Calculated properties

HSE06 gives Si5C3 (P-4m2) (at 6 GPa) a calculated energy gap of 0.00 eV.
HSE06 gives dibarium germanate (#40) a calculated energy gap of 5.26 eV.
GGA-PBEsol predicts that barium fluorotitanate (#166) has a calculated energy gap of 4.46 eV.
Measurements on MnO (Fm-3m) find a band gap of 3.7 eV. GGA-PBEsol gives MnO (P63mc) a calculated energy gap of 0.00 eV.
optB88-vdW+SOC gives Au2CoSn (#123) a calculated energy gap of 0.00 eV.
SCAN gives ZrNiGa (#189) (in the TiNiGa lattice) a calculated energy gap of 0.00 eV.
GGA-PBEsol gives BaLaBS4 (C2/m) a calculated energy gap of 1.88 eV.
HSE06 predicts that triclinic CaGe2O5 (pressure: 12 GPa) has a calculated energy gap of 5.33 eV.
HSE06 gives Sn2WMoTe8 (#156) a calculated energy gap of 0.00 eV.
SCC-DFTB+LJ (tight binding) predicts that C20H8S2 (#14) (pressure: 6 GPa) has a calculated energy gap of 2.05 eV.
DSH predicts that chloranil (C6Cl4O2) has a calculated energy gap of 4.36 eV.
M05-2X gives ordered Mg0.5Zn0.5S (#26) (uniaxial strain ∥ [010]: -2.4%) a calculated energy gap of 6.01 eV.